DFT results

- ω-titanium, La at a substitutional site (14-fold site), 11.1% La-doped: mBEEF density of states within about 0.4 eV of the Fermi level 1.264 states/eV per atom
- Hf2Ti2VSe10 (C2/m), sheet, 2 layers: rVV10 density of states within about 0.2 eV of the Fermi level 0.370 states/eV per atom, spin polarisation near the Fermi level 68.68 %, largest spin moment on one atom 1.199 μB
- rhombohedral palladium(II) hexafluoropalladate(IV) (R3̄c), neutral Pd-site vacancy, 32-atom supercell: LDA density of states within about 0.4 eV of the Fermi level 0.830 states/eV per atom
- tetragonal Rh₁₄FeMo (P4/mmm), neutral Rh-site vacancy (site 1 of 5), 32-atom cell, μi = μi(pure element): optPBE-vdW (remark: doubtful: it includes the strain energy of another functional's geometry) formation energy 1.55 eV